Computed values

Within r2SCAN meta-GGA, the Sc-Ni-Zn compound Sc2NiZn16 (R3m) is found to have a spectral width of the indefinite-permittivity range of 0.00 eV and a mean interband ε″ (800–2500 nm) of 49.
Within r2SCAN meta-GGA, WCo3 (I4/mmm) is found to have a W 5d electron count per atom (filled states) of 5.0, a normalized first moment of the occupied W 5d projected density of states about E_F of -3.49 eV, a Co 3d electron count per atom (filled states) of 7.8 and a normalized first moment of the occupied Co 3d projected density of states about E_F of -2.19 eV.